Relaxed structures from a DFT study of AlMe2(OiPr) adsorbed on θ-TaN(0001), with a full layer of NH in the places of the next N

They can include metastable forms and reference structures, such as a clean host or a free molecule. Learned potentials proposed many of the starting structures, and made any amorphous part.

A slab (AlC5H25N48OTa48), relaxed in r2SCAN+rVV10 with the first 36 atoms held:
128
Lattice="10.1499 0 0 -5.0749 8.79 0 0 0 35" pbc="T T F"
Ta 0 0 5
Ta 5.075 0 5
Ta 2.537 1.465 5
Ta 7.612 1.465 5
Ta 0 2.93 5
Ta 5.075 2.93 5
Ta -2.537 4.395 5
Ta 2.537 4.395 5
Ta 0 5.86 5
Ta 5.075 5.86 5
Ta -2.537 7.325 5
Ta 2.537 7.325 5
N 3.383 0 6.44
N 8.458 0 6.44
N 0.846 1.465 6.44
N 5.921 1.465 6.44
N -1.692 2.93 6.44
N 3.383 2.93 6.44
N 0.846 4.395 6.44
N 5.921 4.395 6.44
N -1.692 5.86 6.44
N 3.383 5.86 6.44
N -4.229 7.325 6.44
N 0.846 7.325 6.44
Ta 0 0 7.88
Ta 5.075 0 7.88
Ta 2.537 1.465 7.88
Ta 7.612 1.465 7.88
Ta 0 2.93 7.88
Ta 5.075 2.93 7.88
Ta -2.537 4.395 7.88
Ta 2.537 4.395 7.88
Ta 0 5.86 7.88
Ta 5.075 5.86 7.88
Ta -2.537 7.325 7.88
Ta 2.537 7.325 7.88
N 8.458 -0.001 9.313
N 0.845 1.464 9.313
N 5.921 1.464 9.313
N -1.692 2.929 9.313
N 3.384 2.929 9.312
N 0.845 4.395 9.313
N 5.92 4.395 9.313
N -1.693 5.86 9.313
N 3.384 5.86 9.313
N -4.229 7.324 9.314
N 0.845 7.324 9.313
N -1.692 8.789 9.313
Ta 0 0 10.772
Ta 2.535 1.464 10.769
Ta 7.61 1.462 10.77
Ta -0.002 2.93 10.767
Ta 5.075 2.926 10.769
Ta 2.538 4.395 10.769
Ta 7.612 4.394 10.767
Ta -0.002 5.859 10.77
Ta 5.076 5.859 10.77
Ta -2.539 7.324 10.773
Ta 2.538 7.323 10.77
Ta -0.002 8.786 10.77
N 0.842 1.47 12.173
N 5.918 1.457 12.174
N 3.385 2.929 12.171
N 8.456 2.931 12.176
N 0.842 4.404 12.176
N 5.924 4.392 12.175
N -1.694 5.862 12.177
N 3.388 5.857 12.175
N -4.223 7.325 12.182
N 0.842 7.315 12.177
N -1.695 8.784 12.176
N 3.381 8.789 12.175
Ta -0.002 0.002 13.641
Ta 2.534 1.467 13.63
Ta 7.609 1.465 13.64
Ta -0.003 2.942 13.639
Ta 5.084 2.923 13.635
Ta 2.539 4.391 13.639
Ta 7.613 4.385 13.625
Ta -0.02 5.847 13.648
Ta 5.087 5.858 13.643
Ta 2.54 7.32 13.633
Ta -0.005 8.773 13.642
Ta -2.543 7.319 13.657
N 3.379 0.026 14.846
N 0.866 4.388 14.844
N 8.459 0.001 14.868
N 0.848 1.462 14.863
N 5.921 1.462 14.868
N 3.393 2.929 14.862
N 8.459 2.927 14.873
N 5.917 4.391 14.873
N 3.381 5.862 14.866
N 0.862 7.324 14.864
N 5.909 7.332 14.879
N -1.659 5.937 15.07
H -2.282 5.208 15.494
H 3.396 0.031 15.857
H 0.858 1.482 15.875
H 5.913 1.462 15.881
H -1.655 2.916 15.885
H 3.38 2.932 15.875
H 5.869 4.374 15.884
H 0.789 4.577 15.853
H 3.355 5.869 15.878
H 0.936 7.262 15.874
H 5.91 7.335 15.891
H 3.379 8.779 15.88
Al -1.291 6.244 17.006
O 0.28 5.483 17.283
H -0.4 8.711 17.442
H 7.291 4.154 17.535
H 0.958 2.955 17.72
H 2.779 4.695 17.707
H 6.392 5.659 17.715
C -1.209 8.063 17.798
H -2.137 8.648 17.783
C -2.769 5.201 17.853
H 2.494 6.287 18.439
H -0.587 3.291 18.527
C 0.792 4.957 18.485
C 2.291 5.218 18.537
C 0.49 3.465 18.569
H -2.607 5.169 18.937
H -1 7.882 18.861
H 0.323 5.458 19.349
H 0.879 3.026 19.491
H 2.733 4.862 19.47

A slab (AlC5H25N48OTa48), relaxed in r2SCAN+rVV10 with the first 36 atoms held:
128
Lattice="10.1499 0 0 -5.0749 8.79 0 0 0 35" pbc="T T F"
Ta 0 0 5
Ta 5.075 0 5
Ta 2.537 1.465 5
Ta 7.612 1.465 5
Ta 0 2.93 5
Ta 5.075 2.93 5
Ta -2.537 4.395 5
Ta 2.537 4.395 5
Ta 0 5.86 5
Ta 5.075 5.86 5
Ta -2.537 7.325 5
Ta 2.537 7.325 5
N 3.383 0 6.44
N 8.458 0 6.44
N 0.846 1.465 6.44
N 5.921 1.465 6.44
N -1.692 2.93 6.44
N 3.383 2.93 6.44
N 0.846 4.395 6.44
N 5.921 4.395 6.44
N -1.692 5.86 6.44
N 3.383 5.86 6.44
N -4.229 7.325 6.44
N 0.846 7.325 6.44
Ta 0 0 7.88
Ta 5.075 0 7.88
Ta 2.537 1.465 7.88
Ta 7.612 1.465 7.88
Ta 0 2.93 7.88
Ta 5.075 2.93 7.88
Ta -2.537 4.395 7.88
Ta 2.537 4.395 7.88
Ta 0 5.86 7.88
Ta 5.075 5.86 7.88
Ta -2.537 7.325 7.88
Ta 2.537 7.325 7.88
N 8.457 -0.001 9.313
N 0.846 1.464 9.312
N 5.921 1.464 9.313
N -1.692 2.93 9.313
N 3.382 2.93 9.313
N 0.846 4.395 9.313
N 5.919 4.395 9.313
N -1.692 5.859 9.313
N 3.383 5.86 9.314
N -4.229 7.324 9.313
N 0.846 7.325 9.313
N -1.692 8.789 9.313
Ta 2.537 1.461 10.769
Ta 7.611 1.465 10.768
Ta 0.001 2.93 10.769
Ta 5.074 2.929 10.767
Ta 2.538 4.395 10.77
Ta 7.61 4.394 10.77
Ta 0 5.858 10.77
Ta 5.073 5.859 10.773
Ta -2.539 7.321 10.77
Ta 2.537 7.325 10.772
Ta -0.002 8.787 10.77
Ta 5.073 8.789 10.768
N 8.454 0.006 12.173
N 0.847 1.464 12.171
N 5.918 1.466 12.175
N -1.695 2.938 12.177
N 3.386 2.927 12.175
N 0.851 4.393 12.176
N 5.918 4.397 12.177
N -1.695 5.85 12.176
N 3.389 5.861 12.183
N 0.844 7.324 12.175
N 5.918 7.319 12.175
N -1.695 8.782 12.174
Ta 5.072 0.001 13.639
Ta 10.146 0.001 13.628
Ta 2.546 1.459 13.636
Ta 7.608 1.477 13.639
Ta 0.001 2.926 13.639
Ta 5.073 2.922 13.625
Ta 2.549 4.394 13.643
Ta 7.593 4.383 13.647
Ta 0.003 5.856 13.634
Ta -2.541 7.308 13.641
Ta 2.536 7.328 13.643
Ta 5.069 5.853 13.657
N -1.674 2.924 14.85
N -4.233 7.351 14.844
N 8.462 0 14.864
N 0.855 1.463 14.861
N 5.92 1.463 14.871
N 3.38 2.925 14.873
N 0.843 4.394 14.866
N -1.674 5.861 14.858
N 3.372 5.867 14.88
N 0.847 7.326 14.869
N -1.692 8.788 14.868
N 5.957 4.474 15.07
H 5.366 3.72 15.498
H 8.483 0.031 15.876
H 5.949 1.449 15.884
H 0.837 1.46 15.874
H 3.34 2.906 15.884
H -1.728 3.103 15.858
H 0.827 4.391 15.879
H -1.619 5.756 15.867
H 3.374 5.87 15.892
H 0.834 7.313 15.881
H -4.224 7.363 15.854
H -1.698 8.781 15.88
Al 6.292 4.812 17.01
O -2.226 4.194 17.273
H 4.868 2.603 17.503
H 0.032 2.862 17.628
H -3.224 7.352 17.551
H 3.889 4.049 17.743
H 0.101 5.406 17.726
H 5.181 7.114 17.733
C 4.905 3.644 17.846
C 6.156 6.621 17.826
H 8.834 1.99 18.377
C -0.662 2.859 18.477
C -1.48 4.142 18.467
C -0.584 5.37 18.581
H -1.181 6.284 18.577
H 5.094 3.594 18.925
H 6.288 6.444 18.902
H -2.157 4.128 19.338
H -0.08 2.756 19.395
H 0.012 5.349 19.495

A slab (AlC5H25N48OTa48), relaxed in r2SCAN+rVV10 with the first 36 atoms held:
128
Lattice="10.1499 0 0 -5.0749 8.79 0 0 0 35" pbc="T T F"
Ta 0 0 5
Ta 5.075 0 5
Ta 2.537 1.465 5
Ta 7.612 1.465 5
Ta 0 2.93 5
Ta 5.075 2.93 5
Ta -2.537 4.395 5
Ta 2.537 4.395 5
Ta 0 5.86 5
Ta 5.075 5.86 5
Ta -2.537 7.325 5
Ta 2.537 7.325 5
N 3.383 0 6.44
N 8.458 0 6.44
N 0.846 1.465 6.44
N 5.921 1.465 6.44
N -1.692 2.93 6.44
N 3.383 2.93 6.44
N 0.846 4.395 6.44
N 5.921 4.395 6.44
N -1.692 5.86 6.44
N 3.383 5.86 6.44
N -4.229 7.325 6.44
N 0.846 7.325 6.44
Ta 0 0 7.88
Ta 5.075 0 7.88
Ta 2.537 1.465 7.88
Ta 7.612 1.465 7.88
Ta 0 2.93 7.88
Ta 5.075 2.93 7.88
Ta -2.537 4.395 7.88
Ta 2.537 4.395 7.88
Ta 0 5.86 7.88
Ta 5.075 5.86 7.88
Ta -2.537 7.325 7.88
Ta 2.537 7.325 7.88
N 3.383 0 9.312
N 8.457 0 9.314
N 0.845 1.464 9.313
N 5.921 1.465 9.313
N -1.692 2.929 9.314
N 3.383 2.93 9.313
N 0.846 4.394 9.313
N 5.92 4.395 9.313
N -1.692 5.859 9.312
N 3.383 5.859 9.314
N 0.846 7.325 9.313
N 5.919 7.324 9.313
Ta 2.536 1.462 10.769
Ta 7.611 1.466 10.77
Ta 0 2.929 10.771
Ta 5.075 2.93 10.768
Ta 2.539 4.394 10.768
Ta 7.612 4.393 10.771
Ta 0.001 5.857 10.768
Ta 5.074 5.858 10.774
Ta -2.541 7.321 10.766
Ta 2.537 7.325 10.771
Ta -0.002 8.789 10.768
Ta 5.072 8.788 10.771
N 8.454 0.005 12.176
N 0.846 1.461 12.175
N 5.917 1.467 12.175
N -1.694 2.937 12.18
N 3.386 2.926 12.175
N 0.851 4.394 12.173
N 5.923 4.397 12.18
N -1.695 5.854 12.168
N 3.392 5.861 12.183
N 0.843 7.326 12.173
N 5.915 7.317 12.177
N -1.695 8.783 12.17
Ta 5.069 0.006 13.637
Ta 2.541 1.462 13.639
Ta 7.604 1.477 13.643
Ta 0.005 2.925 13.64
Ta 5.065 2.929 13.628
Ta 2.549 4.39 13.636
Ta 0.003 5.855 13.636
Ta -2.546 7.309 13.624
Ta 2.535 7.33 13.637
Ta 5.064 8.786 13.639
Ta 7.61 4.393 13.651
Ta 5.07 5.842 13.665
N -1.661 5.876 14.826
N 8.455 0.002 14.869
N 0.849 1.461 14.87
N 5.919 1.465 14.877
N -1.679 2.928 14.872
N 3.379 2.927 14.874
N 0.849 4.393 14.863
N 3.36 5.867 14.857
N -4.225 7.342 14.866
N 0.844 7.333 14.865
N -1.697 8.786 14.86
N 5.974 4.458 15.078
H 5.739 3.525 15.49
H -1.814 5.944 15.845
H 8.46 0.004 15.882
H 5.928 1.4 15.888
H 0.848 1.459 15.882
H 3.356 2.927 15.887
H -1.679 2.965 15.884
H 0.84 4.414 15.876
H 3.382 5.872 15.868
H 0.843 7.32 15.878
H -4.127 7.399 15.875
H -1.724 8.735 15.871
Al 6.039 4.936 17.014
O -2.738 6.014 17.286
H 7.113 2.533 17.505
H 4.218 6.825 17.457
H -0.135 5.516 17.578
H 5.373 2.52 17.77
H 3.511 5.231 17.769
C 4.442 5.811 17.808
H -0.919 7.891 17.8
C 6.274 3.143 17.861
H -1.079 4.192 18.29
C -0.769 5.23 18.424
C -1.986 6.147 18.472
C -1.571 7.603 18.632
H -2.45 8.251 18.624
H 6.426 3.27 18.94
H 4.673 5.911 18.877
H -0.175 5.301 19.338
H -2.602 5.864 19.342
H -1.024 7.766 19.563

A slab (AlC5H25N48OTa48), relaxed in r2SCAN+rVV10 with the first 36 atoms held:
128
Lattice="10.1499 0 0 -5.0749 8.79 0 0 0 35" pbc="T T F"
Ta 0 0 5
Ta 5.075 0 5
Ta 2.537 1.465 5
Ta 7.612 1.465 5
Ta 0 2.93 5
Ta 5.075 2.93 5
Ta -2.537 4.395 5
Ta 2.537 4.395 5
Ta 0 5.86 5
Ta 5.075 5.86 5
Ta -2.537 7.325 5
Ta 2.537 7.325 5
N 3.383 0 6.44
N 8.458 0 6.44
N 0.846 1.465 6.44
N 5.921 1.465 6.44
N -1.692 2.93 6.44
N 3.383 2.93 6.44
N 0.846 4.395 6.44
N 5.921 4.395 6.44
N -1.692 5.86 6.44
N 3.383 5.86 6.44
N -4.229 7.325 6.44
N 0.846 7.325 6.44
Ta 0 0 7.88
Ta 5.075 0 7.88
Ta 2.537 1.465 7.88
Ta 7.612 1.465 7.88
Ta 0 2.93 7.88
Ta 5.075 2.93 7.88
Ta -2.537 4.395 7.88
Ta 2.537 4.395 7.88
Ta 0 5.86 7.88
Ta 5.075 5.86 7.88
Ta -2.537 7.325 7.88
Ta 2.537 7.325 7.88
N 3.384 -0.001 9.313
N 8.458 0 9.313
N 0.846 1.463 9.313
N 5.92 1.464 9.314
N -1.692 2.929 9.312
N 3.383 2.929 9.313
N 0.846 4.394 9.312
N 5.92 4.394 9.313
N -1.692 5.86 9.312
N 3.383 5.86 9.313
N 0.846 7.326 9.313
N 5.92 7.324 9.314
Ta 5.073 0 10.774
Ta 2.538 1.462 10.768
Ta 7.613 1.462 10.77
Ta 0 2.929 10.768
Ta 5.073 2.927 10.769
Ta 2.535 4.395 10.769
Ta 7.61 4.393 10.768
Ta -0.001 5.862 10.766
Ta 5.074 5.857 10.771
Ta -2.539 7.324 10.772
Ta 2.538 7.326 10.771
Ta -5.073 8.787 10.77
N 0.851 1.465 12.175
N 5.917 1.455 12.182
N -1.69 2.929 12.172
N 3.378 2.928 12.175
N 0.841 4.399 12.17
N 5.918 4.39 12.173
N -1.695 5.863 12.17
N 3.38 5.86 12.175
N -4.222 7.321 12.18
N 0.84 7.333 12.177
N -1.691 8.786 12.181
N 3.39 8.789 12.175
Ta 2.543 1.472 13.628
Ta 7.619 1.461 13.635
Ta 0.009 2.925 13.635
Ta 5.065 2.921 13.637
Ta 2.533 4.392 13.639
Ta 7.608 4.391 13.635
Ta -0.007 5.872 13.623
Ta 5.069 5.853 13.64
Ta 2.538 7.332 13.64
Ta -5.06 8.787 13.642
Ta 5.06 0.012 13.664
Ta -2.537 7.322 13.655
N -1.693 5.829 14.835
N 8.462 0.003 14.868
N 0.847 1.466 14.878
N 5.941 1.486 14.854
N -1.684 2.93 14.863
N 3.383 2.937 14.873
N 0.843 4.4 14.857
N 5.922 4.394 14.865
N 3.378 5.862 14.87
N 0.859 7.32 14.861
N 5.912 7.316 14.872
N -1.669 8.717 15.08
H 2.686 0.569 15.486
H -1.554 5.913 15.85
H 8.46 0.008 15.881
H 0.781 1.499 15.888
H 5.935 1.481 15.864
H -1.703 2.951 15.875
H 3.393 2.962 15.886
H 0.803 4.447 15.868
H 5.958 4.4 15.877
H 3.378 5.881 15.882
H 0.813 7.207 15.87
H -4.208 7.312 15.883
Al -1.27 8.468 17.018
O -0.892 6.764 17.267
H 6.285 0.532 17.539
H -3.908 8.572 17.512
H -0.708 4.145 17.639
H 5.13 1.863 17.71
H 1.43 5.518 17.704
C 5.255 0.778 17.824
H 1.941 1.339 17.79
C 2.092 0.252 17.865
H -2.183 4.772 18.396
C -1.096 4.724 18.485
C -0.498 6.123 18.459
H 1.442 7.082 18.536
C 1.023 6.075 18.555
H 2.145 0.046 18.941
H 5.196 0.596 18.906
H -0.881 6.679 19.332
H -0.843 4.194 19.405
H 1.35 5.581 19.473

A slab (AlC5H25N48OTa48), relaxed in r2SCAN+rVV10 with the first 36 atoms held:
128
Lattice="10.1499 0 0 -5.0749 8.79 0 0 0 35" pbc="T T F"
Ta 0 0 5
Ta 5.075 0 5
Ta 2.537 1.465 5
Ta 7.612 1.465 5
Ta 0 2.93 5
Ta 5.075 2.93 5
Ta -2.537 4.395 5
Ta 2.537 4.395 5
Ta 0 5.86 5
Ta 5.075 5.86 5
Ta -2.537 7.325 5
Ta 2.537 7.325 5
N 3.383 0 6.44
N 8.458 0 6.44
N 0.846 1.465 6.44
N 5.921 1.465 6.44
N -1.692 2.93 6.44
N 3.383 2.93 6.44
N 0.846 4.395 6.44
N 5.921 4.395 6.44
N -1.692 5.86 6.44
N 3.383 5.86 6.44
N -4.229 7.325 6.44
N 0.846 7.325 6.44
Ta 0 0 7.88
Ta 5.075 0 7.88
Ta 2.537 1.465 7.88
Ta 7.612 1.465 7.88
Ta 0 2.93 7.88
Ta 5.075 2.93 7.88
Ta -2.537 4.395 7.88
Ta 2.537 4.395 7.88
Ta 0 5.86 7.88
Ta 5.075 5.86 7.88
Ta -2.537 7.325 7.88
Ta 2.537 7.325 7.88
N 8.458 0 9.313
N 0.846 1.464 9.313
N 5.921 1.465 9.313
N -1.692 2.93 9.313
N 3.383 2.929 9.313
N 0.845 4.395 9.313
N 5.921 4.394 9.313
N -1.692 5.859 9.314
N 3.382 5.86 9.313
N -4.229 7.325 9.313
N 0.845 7.324 9.313
N -1.692 8.788 9.313
Ta 2.537 1.462 10.77
Ta 7.614 1.464 10.77
Ta 0 2.93 10.77
Ta 5.073 2.927 10.768
Ta 2.535 4.395 10.769
Ta 7.61 4.393 10.771
Ta -0.002 5.86 10.77
Ta 5.074 5.857 10.769
Ta -2.538 7.322 10.773
Ta 2.538 7.326 10.769
Ta -5.073 8.789 10.77
Ta -0.002 8.789 10.767
N 8.466 0.001 12.174
N 0.854 1.465 12.177
N 5.919 1.462 12.175
N 3.375 2.922 12.176
N 8.457 2.928 12.175
N 0.843 4.399 12.175
N 5.916 4.389 12.173
N -1.696 5.863 12.181
N 3.38 5.86 12.171
N -4.225 7.324 12.176
N 0.845 7.329 12.175
N -1.694 8.786 12.177
Ta 0.014 0.003 13.641
Ta 5.08 0.004 13.625
Ta 2.555 1.451 13.648
Ta 7.61 1.46 13.639
Ta 0 2.931 13.633
Ta 5.062 2.919 13.64
Ta 2.536 4.397 13.639
Ta 7.607 4.39 13.642
Ta -0.007 5.87 13.642
Ta 5.071 5.855 13.629
Ta 2.535 7.334 13.636
Ta -2.533 7.321 13.657
N 3.381 2.953 14.844
N 5.902 7.308 14.847
N 8.46 0.003 14.867
N 0.841 1.481 14.864
N 5.923 1.468 14.872
N -1.69 2.932 14.868
N 0.846 4.391 14.865
N 5.922 4.398 14.864
N -1.69 5.846 14.879
N 3.38 5.87 14.863
N 0.851 7.325 14.873
N -1.773 8.779 15.069
H -0.831 8.608 15.496
H 8.479 0.004 15.88
H 5.926 1.506 15.884
H 0.874 1.587 15.873
H 3.256 2.8 15.854
H -1.667 2.938 15.88
H 0.86 4.369 15.877
H 5.909 4.404 15.876
H -1.682 5.849 15.892
H 3.393 5.861 15.875
H 0.897 7.3 15.884
H 5.9 7.325 15.857
Al 2.853 0.158 17.006
O 2.688 1.897 17.28
H -4.791 8.439 17.464
H 0.382 8.679 17.527
H 4.464 3.817 17.739
H -0.453 7.14 17.73
H 2.027 4.433 17.752
H -3.84 6.976 17.776
C -3.816 8.073 17.804
C -0.563 8.226 17.853
H 5.007 2.32 18.521
C 2.862 2.595 18.492
H 0.83 3.324 18.453
C 4.285 3.136 18.578
C 1.841 3.722 18.564
H -3.756 8.331 18.87
H -0.614 8.396 18.936
H 2.694 1.919 19.347
H 4.453 3.685 19.508
H 1.902 4.264 19.51

A slab (AlC5H25N48OTa48), relaxed in rev-vdW-DF2 with the first 36 atoms held:
128
Lattice="10.1844 0 0 -5.0922 8.8199 0 0 0 35.119" pbc="T T F"
Ta 0 0 5.017
Ta 5.092 0 5.017
Ta 2.546 1.47 5.017
Ta 7.638 1.47 5.017
Ta 0 2.94 5.017
Ta 5.092 2.94 5.017
Ta -2.546 4.41 5.017
Ta 2.546 4.41 5.017
Ta 0 5.88 5.017
Ta 5.092 5.88 5.017
Ta -2.546 7.35 5.017
Ta 2.546 7.35 5.017
N 3.394 0 6.462
N 8.487 0 6.462
N 0.849 1.47 6.462
N 5.941 1.47 6.462
N -1.698 2.94 6.462
N 3.395 2.94 6.462
N 0.849 4.41 6.462
N 5.941 4.41 6.462
N -1.698 5.88 6.462
N 3.394 5.88 6.462
N -4.243 7.35 6.462
N 0.849 7.35 6.462
Ta 0 0 7.907
Ta 5.092 0 7.907
Ta 2.546 1.47 7.907
Ta 7.638 1.47 7.907
Ta 0 2.94 7.907
Ta 5.092 2.94 7.907
Ta -2.546 4.41 7.907
Ta 2.546 4.41 7.907
Ta 0 5.88 7.907
Ta 5.092 5.88 7.907
Ta -2.546 7.35 7.907
Ta 2.546 7.35 7.907
N 3.395 -0.001 9.345
N 8.487 0 9.345
N 0.848 1.47 9.345
N 5.941 1.47 9.345
N -1.697 2.939 9.345
N 3.395 2.94 9.344
N 0.848 4.41 9.345
N 5.94 4.41 9.344
N -1.698 5.88 9.345
N 3.395 5.88 9.345
N -4.243 7.35 9.346
N 0.849 7.35 9.345
Ta 0 0.001 10.808
Ta 2.545 1.47 10.805
Ta 7.637 1.468 10.806
Ta -0.001 2.941 10.804
Ta 5.092 2.937 10.805
Ta -2.546 4.41 10.803
Ta 2.547 4.41 10.805
Ta -0.002 5.88 10.807
Ta 5.094 5.88 10.806
Ta -2.547 7.349 10.81
Ta 2.547 7.348 10.806
Ta -0.001 8.817 10.807
N 8.486 0.001 12.214
N 0.846 1.477 12.214
N 5.939 1.463 12.214
N -1.699 2.943 12.216
N 3.397 2.941 12.212
N 0.846 4.42 12.217
N 5.945 4.408 12.216
N -1.699 5.883 12.219
N 3.401 5.879 12.215
N 0.846 7.342 12.217
N -4.236 7.351 12.223
N -1.699 8.815 12.217
Ta -0.001 0.003 13.686
Ta 2.543 1.473 13.674
Ta 7.636 1.471 13.684
Ta 5.1 2.935 13.679
Ta -0.002 2.951 13.683
Ta 2.548 4.409 13.683
Ta 7.639 4.402 13.67
Ta -0.015 5.869 13.692
Ta 5.103 5.879 13.686
Ta -2.551 7.345 13.702
Ta 2.549 7.346 13.677
Ta -0.003 8.807 13.686
N 3.391 0.026 14.899
N 8.489 0.002 14.919
N 0.851 1.47 14.916
N 5.942 1.469 14.92
N -1.697 2.938 14.924
N 3.404 2.941 14.914
N 0.867 4.403 14.897
N 5.938 4.407 14.923
N 3.395 5.883 14.915
N 0.866 7.351 14.914
N 5.93 7.358 14.93
N -1.659 5.961 15.121
H -2.276 5.212 15.547
H 3.405 0.031 15.918
H 0.861 1.495 15.938
H 5.934 1.468 15.942
H -1.668 2.924 15.946
H 3.392 2.944 15.936
H 5.89 4.386 15.944
H 0.792 4.582 15.918
H 3.373 5.89 15.936
H 0.934 7.279 15.933
H 3.39 8.811 15.941
H 5.926 7.36 15.952
Al -1.299 6.28 17.079
O 0.284 5.509 17.352
H -0.392 8.758 17.517
H 7.326 4.175 17.614
H 2.849 4.849 17.783
H 6.398 5.685 17.765
C -2.788 5.235 17.923
C -1.211 8.109 17.874
H -2.146 8.698 17.854
H 1.077 3.042 18.017
H 2.509 6.51 18.359
C 0.857 5.119 18.588
C 2.351 5.442 18.57
H -0.464 3.411 18.843
C 0.614 3.628 18.83
H -1.006 7.93 18.947
H -2.637 5.219 19.017
H 0.392 5.689 19.421
H 2.831 5.201 19.531
H 1.049 3.297 19.785

A slab (AlC5H25N48OTa48), relaxed in vdW-DF2 with the first 36 atoms held:
128
Lattice="10.427 0 0 -5.2135 9.03 0 0 0 35.9555" pbc="T T F"
Ta 0 0 5.136
Ta 5.214 0 5.136
Ta 2.606 1.505 5.136
Ta 7.82 1.505 5.136
Ta 0 3.01 5.136
Ta 5.214 3.01 5.136
Ta -2.606 4.515 5.136
Ta 2.606 4.515 5.136
Ta 0 6.02 5.136
Ta 5.213 6.02 5.136
Ta -2.606 7.525 5.136
Ta 2.606 7.525 5.136
N 3.475 0 6.616
N 8.689 0 6.616
N 0.869 1.505 6.616
N 6.083 1.505 6.616
N -1.738 3.01 6.616
N 3.475 3.01 6.616
N 0.869 4.515 6.616
N 6.083 4.515 6.616
N -1.738 6.02 6.616
N 3.475 6.02 6.616
N -4.345 7.525 6.616
N 0.869 7.525 6.616
Ta 0 0 8.095
Ta 5.214 0 8.095
Ta 2.606 1.505 8.095
Ta 7.82 1.505 8.095
Ta 0 3.01 8.095
Ta 5.214 3.01 8.095
Ta -2.606 4.515 8.095
Ta 2.606 4.515 8.095
Ta 0 6.02 8.095
Ta 5.213 6.02 8.095
Ta -2.606 7.525 8.095
Ta 2.606 7.525 8.095
N 8.689 0 9.566
N 0.868 1.504 9.566
N 6.082 1.504 9.566
N -1.738 3.009 9.566
N 3.476 3.01 9.565
N 0.868 4.515 9.566
N 6.082 4.515 9.566
N -1.739 6.02 9.567
N 3.476 6.02 9.566
N -4.344 7.525 9.568
N 0.868 7.524 9.566
N -1.738 9.029 9.567
Ta 0 0 11.067
Ta 2.605 1.504 11.063
Ta 7.818 1.502 11.064
Ta -0.001 3.011 11.061
Ta 5.213 3.007 11.063
Ta -2.607 4.515 11.061
Ta 2.608 4.516 11.064
Ta -0.002 6.019 11.067
Ta 5.215 6.02 11.064
Ta -2.608 7.524 11.071
Ta 2.607 7.523 11.064
Ta -0.002 9.026 11.065
N 8.688 0 12.505
N 0.865 1.511 12.504
N 6.079 1.497 12.504
N 3.477 3.01 12.502
N 8.686 3.011 12.506
N 0.864 4.524 12.508
N 6.085 4.512 12.505
N -1.739 6.022 12.511
N 3.482 6.018 12.506
N -4.337 7.526 12.516
N 0.866 7.516 12.508
N -1.741 9.024 12.508
Ta 0 0.003 14.015
Ta 2.601 1.508 14
Ta 7.815 1.505 14.011
Ta -0.007 3.024 14.009
Ta 5.221 3.003 14.006
Ta 2.609 4.513 14.011
Ta 7.817 4.503 13.994
Ta -0.022 6.009 14.026
Ta 5.229 6.019 14.014
Ta -2.609 7.514 14.041
Ta 2.612 7.521 14.004
Ta -0.006 9.012 14.012
N 3.471 0.033 15.236
N 3.483 3.01 15.25
N 0.889 4.506 15.229
N 0.893 7.527 15.247
N 8.69 0.001 15.256
N 0.869 1.506 15.252
N 6.08 1.501 15.255
N 8.688 3.005 15.26
N 6.076 4.508 15.258
N 3.476 6.021 15.252
N 6.068 7.533 15.27
N -1.684 6.119 15.504
H -2.265 5.352 15.904
H 3.481 0.065 16.248
H 0.815 4.636 16.246
H 0.878 1.529 16.269
H 6.071 1.499 16.273
H -1.713 2.986 16.277
H 3.473 3.014 16.267
H 6.035 4.49 16.273
H 3.458 6.023 16.27
H 0.947 7.487 16.263
H 6.053 7.53 16.287
H 3.471 9.021 16.273
Al -1.336 6.406 17.523
O 0.201 5.528 17.776
H -0.327 8.857 17.872
H 7.44 4.381 18.047
H 6.559 5.912 18.137
H 2.811 5.021 18.226
H -2.061 8.87 18.242
H 1.138 3.055 18.296
C -2.898 5.436 18.343
C -1.151 8.255 18.274
H 2.353 6.584 18.938
C 0.785 5.078 19.008
C 2.266 5.5 19.048
H -0.432 3.274 19.096
C 0.625 3.549 19.129
H -0.931 8.114 19.342
H -2.789 5.434 19.436
H 0.271 5.548 19.862
H 2.74 5.207 19.989
H 1.051 3.176 20.064
